Simulation summary

Calculations on a Si atom (in C6H12NSi2; bonded to N and 3 C; one of 2 alike) of reacted SiMe3(NHSiMe3) (split into C6H12NSi2 (on Ti) and 7 × H (on Ti)) on bare Ti(0001) (coverage 0.84 per nm²) with RPBE ΔSCF on r2SCAN+rVV10 geometries (remark: not checked against measurements; other products may be lower) yield a core-level Si 2p3/2 binding-energy shift (relative to Si bonded to N and 3 C in gaseous SiMe3(NHSiMe3), after adding the adsorbate-free surface's work function) of -0.90 eV.
With HSE06 ΔSCF on r2SCAN+rVV10 geometries, we obtain for an O atom (bonded to H and C, and to La of the surface; donating an H bond to O) of intact adsorbed hexafluoroacetylacetone (enol) on clean hexagonal La₂O₃(0001) (adsorption density 0.83 nm⁻²) (remark: its lab check passed, but had no case like this; the substrate's O line converged slowly; a little less sure, as it converged slowly) an O 1s chemical shift referenced to the substrate's own O 1s line of 4.30 eV.
Calculations on the pre-reactive complex for the protonolysis reaction Ga(CH₃)(NH₂)₂ + NH₃ → Ga(NH₂)₃ + CH₄ in the gas phase (singlet state) with ωB97M-V//ωB97X-D3(BJ) (remark: not checked against measurements) yield an enthalpy minus the summed enthalpies of the isolated reactants, all at 298 K of -56.8 kJ mol⁻¹.
Calculations on a Zn atom (bonded to 4 O; 3.46 Å from the defect) at an O vacancy holding two H (charge 0; as two H on metals; the missing O was bonded to 4 In; nearest metals In at 2.1 Å, In at 2.3 Å, In at 2.4 Å, In at 2.8 Å and Zn at 3.7 Å) in In-Zn-O in the amorphous phase (In:Zn at. ratio 2:1) with HSE06 on r2SCAN geometries (remark: such values missed their lab check; a learned potential made the glass) yield a C_Q(⁶⁷Zn) of 19.5 MHz.
Calculations on near-interface As vacancy in HfO₂/GaAs(110) (depth 5.0 Å into GaAs from interface 1 (top GaAs(110)/HfO₂ interface), bonded to 4 Ga) with HSE06 hybrid DFT (remark: one site in one model; the defect moves or rebonds away from this site; this method missed its lab check) yield an isotropic hyperfine coupling constant A_iso of the 69Ga nucleus with the most spin density, charge state -2 of -104.5 MHz.
Calculations on AlBrI2 adsorbed on Al-terminated D023-ZrAl3(110) with optB88-vdW//rev-vdW-DF2 (remark: the same calculation in rev-vdW-DF2 missed its lab check on binding energies; some starts fell apart, so it may be short-lived) yield a harmonic free energy of adsorption at 10 Pa and 200 °C of -1.15 eV, a harmonic free energy of adsorption at 10 Pa and 300 °C of -0.88 eV and a harmonic free energy of adsorption at 10 Pa and 400 °C of -0.61 eV.
Calculations on cleavage of C₂H₂* to 2 CH* on Al/Co-terminated CoAl(110) at 4.4 AlCl nm⁻² precoverage (slab area 0.91 × 10⁻¹⁴ cm² per cell) with harmonic transition-state theory on optB88-vdW//rev-vdW-DF2 (remark: the same calculation in rev-vdW-DF2 missed its lab check on clean surfaces' barriers; the barrier may be too high, as the path starts above the reactants' lowest state) yield a log10 k_f(200 °C) in s⁻¹ of -5.0, a log10 k_f(300 °C) in s⁻¹ of -1.9, a log10 k_f(400 °C) in s⁻¹ of 0.4 and a log10 of the reverse rate constant in s⁻¹ at 300 °C, per site at unit coverages of 1.2.
Calculations on the reaction Ni(NMe2)2* → Ni(NMe2)2(g) at the added Ni atom (originally bonded to 4 Cl) on NiCl₂(10-14) carrying one additional NiCl₂ formula unit (periodic surface cell, 1.44 nm² in area) with r2SCAN+rVV10 (remark: not checked against measurements; its electronic state is in doubt) yield a desorption energy of the volatile etch product of 2.39 eV.
Calculations on an In atom (bonded to 5 O and 1 H; to 6 O without the defect; 2.27 Å from the defect) at an O vacancy holding one H (charge -1; as H on metal; the missing O was bonded to 2 In and 1 Ga; nearest metals Ga at 1.9 Å, In at 2.2 Å, In at 2.3 Å, In at 3.0 Å and In at 3.6 Å) in In-Ga-O in the amorphous phase (In:Ga at. ratio 2:1) with r2SCAN meta-GGA (remark: not checked against measurements; a learned potential made the glass; it may ionize in a larger cell; metals trap two of the electrons, and in HSE06 such forms are almost never as stable as charge +1; includes a lasting rearrangement of the glass; without the cell's charged background, about 0.2 eV higher per unit of positive charge; with the core hole its sign may differ) yield an initial-state In 1s core-level binding energy shift relative to the In average in the defect-free film of 0.37 eV and an initial-state In 1s core-level shift (CLS) from the same atom's binding energy in the pristine structure of 0.17 eV.
With r2SCAN meta-GGA, we obtain for a Ga atom (bonded to 4 O; 3.46 Å from the defect) at interstitial H (charge -1; as a hydroxyl; nearest metals Zn at 2.4 Å, Ga at 2.5 Å, Ga at 2.6 Å, Zn at 2.6 Å and Ga at 2.9 Å) in amorphous Ga-Zn oxide (Ga:Zn = 1:1) (remark: such values missed their lab check; a learned potential made the glass; metals trap two of the electrons) a nuclear quadrupole coupling constant C_Q of ⁷¹Ga of -9.1 MHz and an EFG tensor asymmetry of 0.56.
Calculations on the •Ge≡Ge3 defect near the SiO₂/Ge(001) interface (1.1 Å into the Ge from interface 2, total charge 0, reaction: Ge• + HF → Ge-F + H) with LC-ωPBE (remark: one path at one site in one model; not checked against measurements) yield a reaction energy (negative = exothermic) of 1.54 eV.
With optB88-vdW on rev-vdW-DF2 geometries, we obtain for an ordered monolayer of the amine C8H19N (R-NH2 → RNH2*, R = octyl) on adsorbate-free θ-phase TaN(0001) with Ta as the top layer (5.38 molecules/nm², 2 per cell) (remark: not checked against measurements; noisy by about 0.05 eV) a bare-surface work function Φ_0 of 5.27 eV.